* fluorine interstitial (F_i) in a-In-Ga-Zn-O with In:Ga:Zn = 2:3:1, site where it relaxes to a fluoride ion in charge state -1, F coordinated to two Ga atoms at 1.99 and 1.99 Å, E_F at the CBM, relative to ½F₂: HSE06 (relaxed in HSE06) (remark: a learned potential made the glass; not checked against measurements; one site in one model; may include the glass's own relaxation) ΔE_f (charge -1) -3.16 eV
* interstitial O in amorphous In2O3, at a site where it rests at charge 0 as a peroxide ion, with O bonded to In at 2.20 Å, In at 2.49 Å, In at 2.58 Å, In at 2.65 Å, and O bonded to In at 2.21 Å, In at 2.27 Å, In at 2.31 Å, Fermi level at the conduction band minimum, against ½O2: r²SCAN (remark: a learned potential made the glass; not checked against measurements, and a related check on crystals missed; one site in one model) ΔE_f (charge -2) -0.13 eV
* adsorbed Ru(CO)₂ on Al-terminated RuAl(100) carrying 16.7 pre-adsorbed O per nm², slab cell with a surface area of 1.07 nm²: RPBE//rev-vdW-DF2 (remark: the same calculation in rev-vdW-DF2 missed its lab check on clean surfaces; the surface itself rearranges; the layer rearranges into a lower form than its reference; the layer has a lower arrangement that the search missed) formation energy referenced to solid Ru and gas-phase CH₄, H₂O and H₂ 4.28 eV
* missing O atom near the interface of SiO₂ with 4H-SiC(1-100), 2.0 Å into the amorphous SiO2 from interface 1, at a site bonded to 2 Si, Fermi level at the VBM of 4H-SiC, against O2 molecules: r²SCAN (remark: one site in one model; a nearby site is lower; a lower state of another sort isn't counted; not checked against measurements) ΔE_f, charge state 0 5.32 eV, ΔE_f, charge state -2 12.06 eV
* interstitial H near the HfSiO₄/Si(001) interface, 0.1 Å into the Si from interface 2, the lower (001) face of Si against HfSiO4, bonded to 1 O at charge +1, bonded to 1 Si at charge -1, Fermi level at the VBM of Si, against H2 molecules: HISS (remark: one site in one model; its rebonding leaves an atom further out short of a bond; not checked against measurements) ΔE_f, charge state 0 1.37 eV, ΔE_f, charge state -1 2.19 eV
* a Ge vacancy near the interface of GeO2 on Ge(001), 5.1 Å into the Ge from interface 1, at a site bonded to 4 Ge, Fermi level at the VBM of Ge, against Ge: HISS (remark: one site in one model; a nearby site is lower; a lower state of another sort isn't counted; not checked against measurements) ΔE_f, charge state -4 6.55 eV
* Hf(cyclo[C(CH2)CHCHCHCH])(MeCp) adsorbed on Hf/N-terminated HfN(100): rev-vdW-DF2 (remark: this method missed its lab check; an adsorbate's ring lies on the surface, and has nearly left its metal) reaction energy of formation from solid hafnium, gaseous CH₄ and gaseous H₂ 9.46 eV
* oxygen vacancy near the a-ZrO₂/a-Al₂O₃ interface, at a depth of 0.1 Å in amorphous Al₂O₃ from interface 1, with 2 Al and 1 Zr nearest neighbors, E_F = E_VBM of a-ZrO₂, relative to molecular O₂: HISS (remark: one site in one model; not checked against measurements) ΔE_f, charge state +1 2.78 eV, ΔE_f, charge state 0 6.93 eV, ΔE_f, charge state -1 12.21 eV, ΔE_f, charge state -2 18.15 eV
* RhCl₂/RhAl(110) adsorption system (Al/Rh-terminated, 6.9 Al(CH₃)/nm² preadsorbed), slab cell with a surface area of 1.01 nm²: RPBE//rev-vdW-DF2 (remark: the same calculation in rev-vdW-DF2 missed its lab check on clean surfaces; an adsorbed state may be short-lived; only a state on top of the layer, and a chemisorbed one may have been missed) reaction energy of formation from solid rhodium, gaseous HCl and gaseous H₂ 2.54 eV
* H* on Ni-terminated delta-Ni₂Si(100), axes b < a < c, pre-covered by 9.6 SiCl*/nm², slab cell with a surface area of 1.05 nm²: rev-vdW-DF2 (remark: this method missed its lab check on clean surfaces; an adsorbed state may be short-lived) formation energy with H₂(g) as the reference state 0.32 eV, ΔE_ads relative to the clean surface (positive = weaker adsorption) 0.59 eV
* N_O defect in a-In-Ga-O (In/Ga = 1/5), mean over sites, Fermi level at the conduction band minimum, against ½N₂ and ½O₂: r²SCAN (remark: a learned potential made the glass; not checked against measurements, and a related check on crystals missed; a single hole may be bound too weakly) ΔE_f (charge 0) 4.50 eV
* Zr(CH₃)₂ on Al-terminated D0₂₃-ZrAl₃(110): rev-vdW-DF2 (remark: this method missed its lab check) reaction energy of formation from solid zirconium, gaseous CH₄ and gaseous H₂ 0.25 eV
* CHC(O)CHCO adsorbed on Rh(100): rev-vdW-DF2 (remark: this method missed its lab check) formation energy referenced to gas-phase CH₄, H₂O and H₂ 4.38 eV
* atomic C adsorbed on Al-terminated γ-TiAl(110) precovered with 13.9 N per nm², slab cell with a surface area of 1.37 nm²: RPBE//rev-vdW-DF2 (remark: the same calculation in rev-vdW-DF2 missed its lab check on clean surfaces; the surface itself rearranges; the layer rearranges into a higher form than its reference, and a lower one may exist; the layer has a lower arrangement that the search missed; may include a further rebuilding of the surface) formation energy w.r.t. CH₄(g) + H₂(g) 0.70 eV, ΔE_ads relative to the clean surface (positive = weaker adsorption) -0.94 eV
* extra hydrogen atom in an interstitial position near the Al₂O₃/SiC(0001) boundary (4H polytype), 2.4 Å into the amorphous Al2O3 from interface 2, the C face, (000-1), of 4H-SiC against Al2O3, bonded to 1 O at charge +1, bonded to 2 Al at charge -1, Fermi level at the VBM of 4H-SiC, against H2 molecules: HSE06 (remark: one site in one model; the H stays a proton, with its electrons on the stack's own atoms; not checked against measurements) ΔE_f, charge state 0 2.43 eV
* interstitial O near the interface of amorphous SiO₂ on amorphous InGaZnO₄ (model 2), 6.3 Å into the amorphous InGaZnO4 from interface 2, bonded to 1 Ga + 1 In + 1 Zn at charge +2, bonded to 1 Ga + 1 In + 1 Zn at charge -2, Fermi level at the VBM of amorphous InGaZnO4, against O2 molecules: r²SCAN (remark: one site in one model; the defect moves or rebonds away from this site; its depth differs with its charge; not checked against measurements) ΔE_f, charge state -1 1.85 eV
* self-adatom on the (210) surface of face-centered cubic iridium, bulk-terminated surface: r²SCAN (remark: not checked against measurements; this ideal face wouldn't be stable in equilibrium) bulk-referenced formation energy -0.20 eV
* adsorbed SiH₃SiH₂ on tetragonal MoSi₂(112) (Si termination, 14.5 F/nm² preadsorbed), slab cell with a surface area of 1.24 nm²: r²SCAN+rVV10//rev-vdW-DF2 (remark: the same calculation in rev-vdW-DF2 missed its lab check on clean surfaces; the surface itself rearranges; the layer rearranges into a higher form than its reference, and a lower one may exist; an adsorbed state may be short-lived; the layer has a lower arrangement that the search missed; may include a further rebuilding of the surface) formation energy w.r.t. SiH₄(g) + H₂(g) 0.17 eV, ΔE_ads relative to the clean surface (positive = weaker adsorption) 1.13 eV
* interstitial O in non-crystalline In-Zn oxide of metal ratio In:Zn = 1:3, site in which it sits as a peroxide ion with charge 0, one O having Zn neighbours at 1.98, 2.00 Å and the other Zn at 1.99 Å plus In at 2.14 Å, Fermi level at E_CBM, μ_O = ½E_tot(O₂): DD-PBE0 (remark: a learned potential made the glass; not checked against measurements, and a related check on crystals missed; a single hole may be bound too weakly; one site in one model; includes a lasting rearrangement of the glass) ΔE_f (charge -1) 0.48 eV
* interstitial O near the Al₂O₃/Ge(001) interface, 0.6 Å into the Ge from interface 2, the lower (001) face of Ge against Al2O3, bonded to 2 Ge at charge 0, bonded to 1 Al + 2 Ge at charge -2, Fermi level at the VBM of Ge, against O2 molecules: HSE06 (remark: one site in one model; not checked against measurements) ΔE_f, charge state -2 -0.74 eV
* an O vacancy near the interface of Al2O3 on As-terminated In0.5Ga0.5As(001), 5.2 Å into the amorphous Al2O3 from interface 1, the upper As-terminated (001) face of In0.5Ga0.5As against Al2O3, at a site bonded to 3 Al, Fermi level at the VBM of In0.5Ga0.5As, against O2 molecules: HISS (remark: one site in one model; not converged with the cell's size; a lower structure may be missing; not checked against measurements) ΔE_f, charge state +2 4.72 eV
* a Ga vacancy near the interface of HfO2 on GaAs(110), 7.1 Å into the GaAs from interface 2, the lower (110) face of GaAs against HfO2, at a site bonded to 4 As, Fermi level at the VBM of GaAs, against α-Ga: HISS (remark: one site in one model; the defect moves or rebonds away from this site; a hybrid's energy for a metal is a doubtful reference; not checked against measurements) ΔE_f, charge state +3 3.13 eV, ΔE_f, charge state +2 3.66 eV, ΔE_f, charge state +1 3.67 eV, ΔE_f, charge state 0 4.75 eV
* SiH3SiH2 adsorbed on Ru(0001) precovered with 1.3 hfac per nm², 1.59 nm² cell, hfac: hexafluoroacetylacetonate: RPBE//rev-vdW-DF2 (remark: the same calculation in rev-vdW-DF2 missed its lab check on clean surfaces; a bond is so stretched that an adsorbate may be little more than its pieces; an adsorbed state may be short-lived) formation energy w.r.t. SiH₄(g) + H₂(g) -3.35 eV
* cyclo[CCHCH₂CH₂CHCHCH₂CH]* on Pt(111): r²SCAN+rVV10//rev-vdW-DF2 (remark: the same calculation in rev-vdW-DF2 missed its lab check) formation energy w.r.t. CH₄(g) + H₂(g) 7.15 eV